DFT results

harmonic transition-state theory on RPBE//rev-vdW-DF2 predicts that the reaction Si3H8* → SiH3SiH2SiH2* + H* on Ni/Si-terminated NiSi(111) precovered with 2.6 Si per nm² (1.16 nm² cell) (remark: the reactant is unbound in this method, so this means little) has a log10 of the forward rate constant in s⁻¹ (200 °C) of 3.7, a log10 of the forward rate constant in s⁻¹ (300 °C) of 5.1 and a log10 of the forward rate constant in s⁻¹ (400 °C) of 6.0. PBEsol ΔSCF on r2SCAN+rVV10 geometries gives an O atom (in C2H8HfInO3; bonded to H and Hf; accepting an H bond from O) of the adsorbed product of the step Hf-O-H* + InMe3 → Hf-O-InMe2* + CH4 (earlier: HfCl4 binds at O-H and loses Cl as HCl, then H2O replaces the grafted group's Cl with OH, releasing HCl (three times)) on α-cristobalite SiO2(101) with 4.9 single silanols per nm² (coverage 0.61 per nm²) (remark: not checked against measurements; the product may have lower forms) a core-level O 1s binding-energy shift (relative to O bonded to 2 H in gaseous H2O) of -2.20 eV. rev-vdW-DF2 predicts that CH3CHC* on Si-terminated HfSi(210) (cell axes b < c < a) has a shortest bond from adsorbate C to surface Si of 1.90 Å, a shortest bond from adsorbate C to surface Hf of 2.22 Å, a longest C-C bond length within the adsorbate of 1.50 Å and a longest C-H bond length within the adsorbate of 1.11 Å. HSE06 (partly with r2SCAN force constants) + T-matrix and Boltzmann transport predicts that bismuth substituting for silicon in 3C-SiC (charge +1, no free-carrier scattering, 1e20 defects/cm³) (remark: the same calculation in r2SCAN missed its lab check on dopants that give free carriers; from a small supercell, whose images affect the defect strongly) has a lattice thermal conductivity at 300 K (with only the defect's mass change) of 174 W/(m K). HISS gives a vacant hafnium site in o-HfO2 in #29 (net spin 0 μB at charge -2 and 1 μB at charge -3, in a metastable form at charge -3) (remark: a lower electronic state was found; one charge is never the lowest (negative U); one vibration describes it poorly; such barriers missed their lab check, and real ones can be far lower) a classical capture barrier from the configuration-coordinate curves (hole capture at charge -3) of 0.48 eV. r2SCAN predicts that monoclinic Hf0.5Zr0.5O2 (P21/c) with uncompensated O vacancies on 1.56% of O sites (clamped to the polar phase's (111) plane at 0% biaxial strain, in its own lowest orientation, one quasi-random Hf16Zr16O63 cell) (remark: not checked against measurements; the monoclinic phase is strongly distorted) has a mean static permittivity (at fixed strain) of 25.5, a static permittivity normal to the film (at fixed strain, with its long axis at about 55° to the film's normal, its twofold axis at about 55° to the film's normal and the normal within its acute angle) of 21.5, a mean optical permittivity of 4.86, a lowest principal static permittivity (at fixed strain) of 16.2, a middle principal static permittivity (at fixed strain) of 23.8 and a highest principal static permittivity (at fixed strain) of 36.6. PBEsol predicts that the CuAl(20-1) surface Al vacancy (C2/m, Al/Cu-terminated) (top atoms shifted to the lowest form found in the cut's own cell, cell with β = 125°) (remark: not checked against measurements; its lowest form is Cu vacancy plus Cu on Al's site; this form of the face wouldn't be stable in equilibrium) has an effective formation energy (against the bulk, stoichiometric crystal at 300 °C) of 0.22 eV. LAK on r2SCAN geometries gives a Zn atom (bonded to 4 O at 1.90 to 2.10 Å) in low-density a-InGaZnO4 (ρ = 5.53 g/cm³) (defect-free, quenched sample 8) (remark: such values missed their lab check; a learned potential made the glass) a quadrupole coupling C_Q of ⁶⁷Zn of 25.3 MHz.